DFT results

decomposition of surface-bound NH$_2$ to surface-bound NH and hydrogen adatom on Mo(321)
functional: RPBE//rev-vdW-DF2
activation energy from the adsorbed reactant: 1.25 eV

reaction Ru(acac)2(CO)2* → Ru(CH3C(O)CHC(CH2)O)(acac)(CO)2* + H* on Ru(0001) precovered with 1.3 acac per nm², 1.59 nm² cell, acac: acetylacetonate
functional: optB88-vdW//rev-vdW-DF2
remark: the same calculation in rev-vdW-DF2 missed its lab check on clean surfaces' barriers; the barrier may be too high, as the path starts above the reactants' lowest state
activation energy from the adsorbed reactant: 0.57 eV
transition-state energy relative to that on the clean surface, both referenced to the gas phase: 0.31 eV

the reaction AlH2(Me-amd)* → AlH2* + Me-amd* on Rh(111), Me-amd: N,N'-dimethylacetamidinate
functional: optB88-vdW//rev-vdW-DF2
remark: the same calculation in rev-vdW-DF2 missed its lab check; a bond is so stretched that an adsorbate may be little more than its pieces
activation energy from the adsorbed reactant: 0.66 eV

decomposition of surface-bound SiCl(CH$_3$)$_2$ to surface-bound Si(CH$_3$)$_2$ and chlorine adatom on Ir(111)
functional: RPBE//rev-vdW-DF2
activation energy from the adsorbed reactant: 0.52 eV